DFT results

[r²SCAN+D3(BJ)-ATM] osbornite (titanium nitride), uniaxially strained by +2% along [001]: density of states at the Fermi level = 0.414 states/eV per atom, mean Fermi velocity = 7.280 10⁵ m/s, energy relative to the unstrained cell = 6.852 meV/atom, uniaxial stress, positive in tension = 10.84 GPa
[DFT (PBE)] GeScGaSe4 in I-4m2, no. 119: density of states at the Fermi level = 0.300 states/eV per atom
[DFT (PBE)] rock-salt NbC in Fm-3m: density of states at the Fermi level = 0.370 states/eV per atom, mean Fermi velocity = 8.061 10⁵ m/s
[DFT-LDA] SnSeTe in P3m1, at 2 GPa: density of states at the Fermi level = 0.500 states/eV per atom, mean Fermi velocity = 8.013 10⁵ m/s
[DFT (PBEsol)] MgHfAgTl in F-43m: density of states at the Fermi level = 0.333 states/eV per atom, mean Fermi velocity = 5.564 10⁵ m/s
[rVV10] 1T-iridium ditelluride: density of states at the Fermi level = 0.670 states/eV per atom, mean Fermi velocity = 5.200 10⁵ m/s
[DFT (PBE)] Ru3Rh2Al5 in P4/mmm, no. 123, biaxial ε∥ = +2%, (100) plane (remark: doubtful: the k-mesh, or the interpolation on it, may be too coarse): density of states at the Fermi level = 0.557 states/eV per atom
[DFT (PBE)] YCd4PO4 in P4/mmm, no. 123, biaxial ε∥ = +2.4%, (001) plane (remark: doubtful: the k-mesh, or the interpolation on it, may be too coarse): density of states at the Fermi level = 0.012 states/eV per atom
[DFT-LDA] CuAsH4 in Cmmm, no. 65, under an applied pressure of 4 GPa: density of states at the Fermi level = 0.186 states/eV per atom
[WC] rock salt indium nitride in Fm-3m, no. 225, [110], [001] shear strain component = +1.5%: density of states at the Fermi level = 0.005 states/eV per atom
[DFT (r2SCAN)] Ta2NbSi6 in C222, no. 21, under an applied pressure of 7.5 GPa: density of states at the Fermi level = 0.323 states/eV per atom
[optB88-vdW] AuSbS2 in C2/m, no. 12: density of states at the Fermi level = 0.224 states/eV per atom, mean Fermi velocity = 7.809 10⁵ m/s